Computed values

According to r2SCAN meta-GGA, a PtAl2/β-Ga2O3(100) stack has an interface energy of -2.54 J/m².
At the r²SCAN+rVV10 level, Fm-3m Pb(110) on Fm-3m CoO(100) shows a shortest distance across of 2.85 Å and an interface dipole of 0.20 eV.
According to r²SCAN+rVV10, Pmc21 AlGaN2(010) on Fm-3m Ni(100) (remark: an idealized interface; this method failed its lab check) has an inverse interface capacitance with frozen ions of -1.8 m²/F and an added equivalent oxide thickness with frozen ions of -0.6 Å.
According to r²SCAN+rVV10 with HSE06 band edges, a film of orthorhombic NiSb2(101) on rhombohedral TeO3(12-32) (remark: this method failed a lab check: a barrier's change between two metals on one substrate) has an electron barrier of -0.16 eV and a hole barrier of 3.30 eV.
At the r²SCAN+rVV10 level, the Ni(111)/MoO2(100) interface (remark: this method failed its lab check) shows a work of separation of 1.94 J/m², a work of adhesion (at most twice the metal's surface energy) of 1.94 J/m² and a contact angle of 103 degrees.
At the r2SCAN meta-GGA level, a ZrGa/GaAs(001) stack shows an interface energy of -0.10 J/m².
At the r²SCAN+rVV10 with HSE06 band edges level, P6/mmm SrPd5(10-10) on Cmcm KCuO2(010) (remark: this method failed a lab check: a barrier's change between two metals on one substrate) shows an electron barrier of 0.66 eV and a hole barrier of 2.28 eV.
At the r²SCAN+rVV10 level, rhombohedral CuAlO2(01-12) covered by orthorhombic Ag2SO4(111) shows a work of separation of 1.07 J/m², a shortest distance across of 1.95 Å and an interface dipole of -0.81 eV.
According to r²SCAN+rVV10 with HSE06 band edges, a film of cubic Th(100) on cubic BaTe(100) (remark: this method failed a lab check: a barrier's change between two metals on one substrate) has an electron barrier of 0.05 eV and a hole barrier of 2.00 eV.
At the r²SCAN+rVV10 level, orthorhombic NiSi(001) covered by cubic Ti3AlC(100) shows a work of separation of 3.31 J/m², a shortest distance across of 1.87 Å and a contact potential of -0.19 eV.
At the HSE06 with r²SCAN's spin-orbit shift level, ZrSe2 on WTeS shows a theoretical lower sheet's gap of 1.649 eV and a theoretical upper sheet's gap of 1.075 eV.
At the r²SCAN with HSE06 band edges level, a crystalline Cu3Ni gate electrode on ZrO2, interfacial oxygen 2 nm⁻² (remark: a learned potential made the glass; doubtful) shows a hole barrier of 2.842 eV.